Crystal, Symmetry, System, Method, Remark, Result
tetragonal Ir-Rh compound Ir5Rh4, I4/mmm, "(001)-oriented surface, 7.6 Å thick film", HSEsol, -, calculated band gap 0.00 eV
rhombohedral SrSnO3 (strontium tin oxide), R-3c, "Ag substituting for Sr, Ag doping level: 12.5%", r²SCAN+D3(BJ)-ATM, -, total spin magnetic moment of the cell 1 μB; maximum spin magnetic moment on a single atom 0.212 μB
monoclinic Ni-Cu compound NiCu, C2/m, "(001)-oriented surface, 3.8 Å thick film", DFT-PBEsol, -, calculated band gap 0.00 eV
hexagonal CNTaW, P-6m2, "neutral N monovacancy, simulation box of 32 atoms", v2-sregTM, -, mean density of states in a window of roughly ±0.4 eV centred on E_F 0.331 states/eV per atom
orthorhombic NaAuO2 (sodium gold oxide), Cmcm, -, DD-RSH-CAM, -, calculated largest spacing between adjacent energy levels near the Fermi level 4.503 eV; calculated E_gap (HOMO-LUMO) 4.503 eV
orthorhombic V-Cr-Fe-Pd compound VCrFe10Pd4, Cmmm, -, DFT-PBEsol, doubtful, atomic volume 12.1 Å3/atom
tetragonal W-Nb-Mo-Pt compound W6Nb5MoPt4, I-42m, -, DFT-r2SCAN, doubtful: it includes the strain energy of another functional's geometry, enthalpy of formation -0.08 eV per atom
tetragonal Rh-Ni-Zn compound RhNiZn2, P4/mmm, "neutral antisite Zn on the Rh sublattice, 32-atom host supercell, chemical potentials taken from the elemental phases", DFT-r2SCAN, -, energy of formation 0.97 eV
rhombohedral Mg3MoO6 (magnesium molybdenum oxide), R-3, "neutral Mg interstitial, simulation box of 40 atoms", vdW-DF, "doubtful: a missing or small moment may come from starting with too little spin, or none", total spin magnetic moment of the cell 0.000 μB; maximum spin magnetic moment on a single atom 0.000 μB
cubic Zr-Pt-Zn-In compound ZrPtZnIn, F-43m, -, DFT-PBEsol, -, enthalpy of formation -0.57 eV per atom
orthorhombic TaTe4 (tantalum telluride), Cccm, "Co substituting for Ta, substitution level 1/8", optPBE-vdW, doubtful: it includes the strain energy of another functional's geometry, substitutional energy 1.74 eV
InCuGa2O4, C2/m, "neutral Ga-on-Cu antisite, 32-atom cell, from the pure elements", DFT-HSE06, doubtful: it includes the strain energy of another functional's geometry, energy of formation -0.48 eV